Computed values

| Crystal | Case | Functional | QTAIM charge of the La atom [e] | Combined Bader charge of the ligands [e] | La atom outward displacement [Å] | Length of the shortest bond between La and a surface atom [Å] | CN of La to the surface (remaining bonds, excluding ligands) |
|---|---|---|---|---|---|---|---|
| LaCl₃(101̄0) surface | top La atom (originally bonded to 8 Cl) carrying 3 HCOO (the surface has 3 Cl fewer), 1.96 nm² surface cell | r2SCAN+rVV10 | 2.23 | -2.25 | 0.02 | 2.92 | 5 |